Calculated properties

[r2SCAN+U shifted to the HSE06 gap] Fr2NaNiF6 (space group I4/mmm): photon energy at which the direct absorption coefficient reaches 1 μm⁻¹ = 3.20 eV, calculated absorption onset energy minus bandgap = 0.07 eV, photon energy at which the direct absorption coefficient reaches 10 μm⁻¹ = 5.78 eV, direct contribution to the absorption coefficient at 589 nm = 0.00 per μm, photovoltaic efficiency limit of a 0.5 μm film from direct optical transitions = 1.4 %
[r2SCAN+rVV10 shifted to the HSE06 gap] C20H14F4N4O2 (space group P-1, triclinic): photon energy at which the direct absorption coefficient reaches 1 μm⁻¹ = 4.83 eV, calculated absorption onset energy minus bandgap = 0.26 eV, photon energy at which the direct absorption coefficient reaches 10 μm⁻¹ = 5.10 eV, direct contribution to the absorption coefficient at 589 nm = 0.00 per μm, photovoltaic efficiency limit of a 0.5 μm film from direct optical transitions = 0.0 %
[r2SCAN+U shifted to the HSE06 gap] KVO(AsO4) (space group Pna2_1, orthorhombic): photon energy at which the direct absorption coefficient reaches 1 μm⁻¹ = 3.13 eV, calculated absorption onset energy minus bandgap = 0.20 eV, photon energy at which the direct absorption coefficient reaches 10 μm⁻¹ = 3.44 eV, direct contribution to the absorption coefficient at 589 nm = 0.00 per μm, photovoltaic efficiency limit of a 0.5 μm film from direct optical transitions = 3.5 %
[r2SCAN shifted to the HSE06 gap] CsTlZrF6 (space group P312): photon energy at which the direct absorption coefficient reaches 1 μm⁻¹ = 6.42 eV, calculated absorption onset energy minus bandgap = 0.15 eV, photon energy at which the direct absorption coefficient reaches 10 μm⁻¹ = 6.43 eV, direct contribution to the absorption coefficient at 589 nm = 0.00 per μm, photovoltaic efficiency limit of a 0.5 μm film from direct optical transitions = 0.0 %
[r2SCAN+rVV10 shifted to the HSE06 gap] Rb2AgMgCl5 (space group Cmc2_1, orthorhombic): photon energy at which the direct absorption coefficient reaches 1 μm⁻¹ = 4.60 eV, calculated absorption onset energy minus bandgap = 0.21 eV, photon energy at which the direct absorption coefficient reaches 10 μm⁻¹ = 6.96 eV, direct contribution to the absorption coefficient at 589 nm = 0.00 per μm, photovoltaic efficiency limit of a 0.5 μm film from direct optical transitions = 0.0 %
[r2SCAN+rVV10 shifted to the HSE06 gap] C6H7BrO4 (space group P-1, triclinic): photon energy at which the direct absorption coefficient reaches 1 μm⁻¹ = 5.84 eV, calculated absorption onset energy minus bandgap = 0.15 eV, photon energy at which the direct absorption coefficient reaches 10 μm⁻¹ = 6.04 eV, direct contribution to the absorption coefficient at 589 nm = 0.00 per μm, photovoltaic efficiency limit of a 0.5 μm film from direct optical transitions = 0.0 %
[r2SCAN shifted to the HSE06 gap] Nd2O2(CO3) (space group Cmcm) (remark: 4f levels left out): photon energy at which the direct absorption coefficient reaches 1 μm⁻¹ = 5.98 eV, calculated absorption onset energy minus bandgap = 0.44 eV, photon energy at which the direct absorption coefficient reaches 10 μm⁻¹ = 6.77 eV, direct contribution to the absorption coefficient at 589 nm = 0.00 per μm, photovoltaic efficiency limit of a 0.5 μm film from direct optical transitions = 0.0 %
[r2SCAN+rVV10 shifted to the HSE06 gap] C10H12BrNO4 (space group P-1): photon energy at which the direct absorption coefficient reaches 1 μm⁻¹ = 4.13 eV, calculated absorption onset energy minus bandgap = 0.03 eV, photon energy at which the direct absorption coefficient reaches 10 μm⁻¹ = 4.16 eV, direct contribution to the absorption coefficient at 589 nm = 0.00 per μm, photovoltaic efficiency limit of a 0.5 μm film from direct optical transitions = 0.0 %
[r2SCAN+rVV10 shifted to the HSE06 gap] C8H7N9O8 (space group P-1, triclinic): photon energy at which the direct absorption coefficient reaches 1 μm⁻¹ = 4.01 eV, calculated absorption onset energy minus bandgap = 0.04 eV, photon energy at which the direct absorption coefficient reaches 10 μm⁻¹ = 4.11 eV, direct contribution to the absorption coefficient at 589 nm = 0.00 per μm, photovoltaic efficiency limit of a 0.5 μm film from direct optical transitions = 0.0 %
[r2SCAN+U shifted to the HSE06 gap] RaCoO2Br (space group Cmcm): photon energy at which the direct absorption coefficient reaches 1 μm⁻¹ = 3.70 eV, calculated absorption onset energy minus bandgap = 0.00 eV, photon energy at which the direct absorption coefficient reaches 10 μm⁻¹ = 4.76 eV, direct contribution to the absorption coefficient at 589 nm = 0.00 per μm, photovoltaic efficiency limit of a 0.5 μm film from direct optical transitions = 0.5 %
[r2SCAN+rVV10 shifted to the HSE06 gap] HgBr (space group I4/mmm, tetragonal): photon energy at which the direct absorption coefficient reaches 1 μm⁻¹ = 3.42 eV, calculated absorption onset energy minus bandgap = 0.68 eV, photon energy at which the direct absorption coefficient reaches 10 μm⁻¹ = 3.46 eV, direct contribution to the absorption coefficient at 589 nm = 0.00 per μm, photovoltaic efficiency limit of a 0.5 μm film from direct optical transitions = 1.2 %
[r2SCAN shifted to the HSE06 gap] K2Bi(CO3)(PO4) (space group P21/m): photon energy at which the direct absorption coefficient reaches 1 μm⁻¹ = 5.36 eV, calculated absorption onset energy minus bandgap = 0.06 eV, photon energy at which the direct absorption coefficient reaches 10 μm⁻¹ = 5.39 eV, direct contribution to the absorption coefficient at 589 nm = 0.00 per μm, photovoltaic efficiency limit of a 0.5 μm film from direct optical transitions = 0.0 %
[r2SCAN+rVV10 shifted to the HSE06 gap] TlSrPuCl6 (space group P-31c, trigonal): photon energy at which the direct absorption coefficient reaches 1 μm⁻¹ = 5.59 eV, calculated absorption onset energy minus bandgap = 1.97 eV, photon energy at which the direct absorption coefficient reaches 10 μm⁻¹ = 6.13 eV, direct contribution to the absorption coefficient at 589 nm = 0.00 per μm, photovoltaic efficiency limit of a 0.5 μm film from direct optical transitions = 0.1 %
[r2SCAN shifted to the HSE06 gap] NaAg2AlF8 (space group C2/m): photon energy at which the direct absorption coefficient reaches 1 μm⁻¹ = 2.97 eV, calculated absorption onset energy minus bandgap = 0.03 eV, photon energy at which the direct absorption coefficient reaches 10 μm⁻¹ = 3.04 eV, direct contribution to the absorption coefficient at 589 nm = 0.00 per μm, photovoltaic efficiency limit of a 0.5 μm film from direct optical transitions = 4.9 %
[r2SCAN shifted to the HSE06 gap] Li2NpO3 (space group Cmmm, orthorhombic): photon energy at which the direct absorption coefficient reaches 1 μm⁻¹ = 3.15 eV, calculated absorption onset energy minus bandgap = 0.06 eV, photon energy at which the direct absorption coefficient reaches 10 μm⁻¹ = 3.19 eV, direct contribution to the absorption coefficient at 589 nm = 0.00 per μm, photovoltaic efficiency limit of a 0.5 μm film from direct optical transitions = 3.1 %
[r2SCAN shifted to the HSE06 gap] Ag2Mg2TeO6 (space group C2/m): photon energy at which the direct absorption coefficient reaches 1 μm⁻¹ = 4.26 eV, calculated absorption onset energy minus bandgap = 1.64 eV, photon energy at which the direct absorption coefficient reaches 10 μm⁻¹ = 4.99 eV, direct contribution to the absorption coefficient at 589 nm = 0.00 per μm, photovoltaic efficiency limit of a 0.5 μm film from direct optical transitions = 0.9 %